Calculated properties

crystal; symmetry; system; functional; remark; result
beta-gallia; C2/m; calcium replacing gallium (CaGa), charge 0, spin 1/2, on the Ga site with 6 O at a mean 2.00 Å, about C1 symmetry, nucleus: O with 3 Ga at 1.86 to 1.95 Å, 2.77 Å from the atom with the most spin; r²SCAN on HSE06 geometries; in a test radical the isotropic part was over 25% off the all-electron value; "¹⁷O Fermi contact term -8.79 MHz; ¹⁷O dipolar hyperfine coupling T (A∥ = a_iso + 2T) -9.60 MHz"
zinc(II) oxide; -; defect pair of silver replacing zinc and tin replacing zinc (AgZn–SnZn), charge +2, spin 1/2, about C1 symmetry, nucleus: O with 3 Zn at 1.95 to 2.00 Å and 1 Ag at 2.03 Å, 2.03 Å from the atom with the most spin; r²SCAN on HSE06 geometries; in a test radical the isotropic part was over 25% off the all-electron value; "¹⁷O Fermi contact term -30.7 MHz; ¹⁷O dipolar hyperfine coupling T (A∥ = a_iso + 2T) -28.4 MHz"
sapphire (aluminium oxide); -; defect pair of hafnium replacing aluminum and nitrogen replacing oxygen (HfAl–NO), charge -1, spin 1/2, about C1 symmetry, nucleus: O with 4 Al at 1.85 to 1.98 Å, 3.36 Å from the atom with the most spin; HSE06; -; "¹⁷O Fermi contact term -12.1 MHz; ¹⁷O dipolar hyperfine coupling T (A∥ = a_iso + 2T) -1.23 MHz; CQ(¹⁷O) 2.28 MHz; ηQ 0.39; spin density integrated over the atom's Voronoi cell 0.022 electrons; PAW-sphere s spin population of the atom 0.001 electrons"
monoclinic ZrO2; P21/c; Nb on Zr's site next to a vacancy of O, charge 0, spin 1/2, on the O site with 4 Zr at a mean 2.21 Å, about C1 symmetry, nucleus: O with 1 Nb at 2.04 Å and 2 Zr at 2.07 to 2.14 Å, 2.04 Å from the atom with the most spin; DD-PBE0 on HSE06 geometries; -; "¹⁷O Fermi contact term 1.88 MHz; ¹⁷O dipolar hyperfine coupling T (A∥ = a_iso + 2T) -4.78 MHz; spin density integrated over the atom's Voronoi cell 0.046 electrons"
low quartz (silicon dioxide); -; defect pair of nitrogen replacing oxygen and sulfur replacing oxygen (NO–SO), charge 0, spin 1/2, about C1 symmetry, nucleus: O with 2 Si at 1.61 to 1.62 Å, 3.12 Å from the atom with the most spin; r²SCAN on HSE06 geometries; in a test radical the isotropic part was over 25% off the all-electron value; "¹⁷O Fermi contact term -3.49 MHz; ¹⁷O dipolar hyperfine coupling T (A∥ = a_iso + 2T) -1.28 MHz"
monoclinic hafnium dioxide; P21/c; defect pair of indium replacing hafnium and tantalum replacing hafnium (InHf–TaHf), charge +1, spin 1/2, about C1 symmetry, nucleus: O with 3 Hf at 2.04 to 2.19 Å, 2.7 Å from the atom with the most spin; DD-PBE0 on HSE06 geometries; -; "¹⁷O Fermi contact term -11.0 MHz; ¹⁷O dipolar hyperfine coupling T (A∥ = a_iso + 2T) -11.4 MHz; spin density integrated over the atom's Voronoi cell 0.066 electrons"
HZO; Pc; defect pair of tantalum replacing hafnium and a vacancy on the oxygen sublattice (TaHf–VO), polar orthorhombic phase, Hf and Zr in alternate (001) planes, charge -2, spin 1/2, on the O site with 1 Hf and 2 Zr at a mean 2.11 Å, about C1 symmetry, nucleus: O with 1 Hf at 2.05 Å, 1 Ta at 2.12 Å and 1 Zr at 2.15 Å, 2.12 Å from the atom with the most spin; DD-PBE0 on HSE06 geometries; -; "¹⁷O Fermi contact term -5.00 MHz; ¹⁷O dipolar hyperfine coupling T (A∥ = a_iso + 2T) -4.55 MHz; spin density integrated over the atom's Voronoi cell 0.045 electrons"
tetragonal SrTiO3; I4/mcm; vanadium (V, which isn't a vacancy) on Ti's site, charge 0, spin 1/2, about C1 symmetry, nucleus: O with 1 V at 1.94 Å, 1 Ti at 1.95 Å and 2 Sr at 2.64 to 2.67 Å, 1.94 Å from the atom with the most spin; HSE06; some of the distortion may be the host's own; "¹⁷O Fermi contact term 2.47 MHz; ¹⁷O dipolar hyperfine coupling T (A∥ = a_iso + 2T) -4.66 MHz; CQ(¹⁷O) -2.28 MHz; ηQ 0.42; spin density integrated over the atom's Voronoi cell 0.021 electrons; atomic p spin population ρp (PAW sphere) 0.008 electrons"
cubic yttrium(III) oxide; Ia-3; defect pair of silicon replacing yttrium and a vacancy on the yttrium sublattice (SiY–VY), charge -1, spin 1/2, on the Y site with 6 O at a mean 2.28 Å and the Y site with 6 O at a mean 2.28 Å, about C1 symmetry, nucleus: O with 4 Y at 2.21 to 2.33 Å, 2.78 Å from the atom with the most spin; HSE06; this charge is never the stable one; "¹⁷O Fermi contact term -10.7 MHz; ¹⁷O dipolar hyperfine coupling T (A∥ = a_iso + 2T) -6.93 MHz; CQ(¹⁷O) 0.73 MHz; ηQ 0.26; spin density integrated over the atom's Voronoi cell 0.037 electrons; PAW-sphere s spin population of the atom 0.002 electrons"
zirconium orthosilicate; I41/amd; aluminum replacing silicon (AlSi), charge +1, spin 1, about C2 symmetry, nucleus: O with 1 Si at 1.63 Å and 2 Zr at 2.13 to 2.32 Å, 2.79 Å from the atom with the most spin, mean of 2 alike; PBEsol on HSE06 geometries; "a lower, rearranged state exists; not a gapped ground state in this method"; "¹⁷O Fermi contact term -1.72 MHz; ¹⁷O dipolar hyperfine coupling T (A∥ = a_iso + 2T) -2.86 MHz; CQ(¹⁷O) 2.44 MHz; spin density integrated over the atom's Voronoi cell 0.046 electrons"
rutile titania; -; rhodium replacing titanium (RhTi), charge +2, spin 3/2, about C2 symmetry, nucleus: O with 3 Ti at 1.94 to 1.99 Å, 3.44 Å from the atom with the most spin, mean of 2 alike; HSE06; the ground state is unsure; "¹⁷O Fermi contact term -1.54 MHz; ¹⁷O dipolar hyperfine coupling T (A∥ = a_iso + 2T) -1.82 MHz; spin density integrated over the atom's Voronoi cell 0.033 electrons; PAW-sphere s spin population of the atom 0.001 electrons; atomic p spin population ρp (PAW sphere) 0.030 electrons"
hexagonal lanthanum(III) oxide; -; defect pair of aluminum replacing lanthanum and a native oxygen interstitial (Al_La–O_i), charge +1, spin 1/2, about C1 symmetry, nucleus: O with 1 O at 1.34 Å and 5 La at 2.69 to 3.00 Å, 1.34 Å from the atom with the most spin; DD-PBE0 on HSE06 geometries; -; "¹⁷O Fermi contact term -26.0 MHz; ¹⁷O dipolar hyperfine coupling T (A∥ = a_iso + 2T) -53.3 MHz; CQ(¹⁷O) -15.2 MHz; spin density integrated over the atom's Voronoi cell 0.294 electrons"